Computed values

At the r2SCAN meta-GGA level, a neutral Ru-on-Rh antisite (Ru_Rh) in Pt₆Rh₂Ru in #12 (36-atom cell) shows a mean radial displacement of the defect's first coordination shell (positive outward) of -0.014 Å and a maximum host-atom displacement of 0.024 Å. At the MS-B86bl level, the (101) Ag₄Au₅Ge surface in #123 (11.4 Å film) shows an E_vac − E_F of 4.50 eV. At the r2SCAN meta-GGA level, Cd substituting for Cu (Cd_Cu) (site 1 of 2) in AuCu₃ in #139 (1 in 24) shows a unit cell dimension a of 3.775 Å, a unit-cell edge length c of 7.468 Å, an average distance from the dopant site to its 12 nearest neighbors of 2.726 Å and a relative change in volume per atom of 2.027 %. At the HSE06 hybrid DFT level, the (11-20) surface of ScCuOS in R-3m (9.0 Å film) shows an average distance from each atom to its closest neighbor of 2.126 Å, a separation of the film's two opposite outermost atomic planes of 8.476 Å and a shortest interatomic distance d_min of 1.987 Å. At the r2SCAN meta-GGA level, Si substituting for Ge (Si_Ge) (4-fold site) in Ge₂LaLi in #62 (1 in 16) shows a unit cell dimension a of 7.888 Å, a b-axis length of 4.006 Å, a unit-cell edge length c of 10.92 Å, an average distance from the dopant site to its 4 nearest neighbors of 2.570 Å and a relative change in volume per atom of -0.270 %. According to r2SCAN meta-GGA, La2Sr2Zn in Fmmm has a unit cell dimension a of 5.562 Å, a b-axis length of 5.563 Å, a unit-cell edge length c of 26.14 Å, a crystallographic density D_x of 4.258 g/cm^3, an average distance from each atom to its closest neighbor of 3.485 Å and an average bond length from La to its 13 closest atoms of 3.751 Å. At the EAM (force field) level, Co3Pd in I4/mmm shows a C44 of 87.43 GPa and a Poisson's ratio (Voigt–Reuss–Hill average) of 0.356. At the DFT (PBEsol) level, TaNb3Ni4Pt4 in Pmm2 shows a crystallographic density D_x of 14.38 g/cm^3, an average distance from each atom to its closest neighbor of 2.639 Å, a unit cell dimension a of 3.772 Å, a b-axis length of 8.210 Å, a unit-cell edge length c of 5.500 Å and an average bond length from Nb to its 12 closest atoms of 2.727 Å.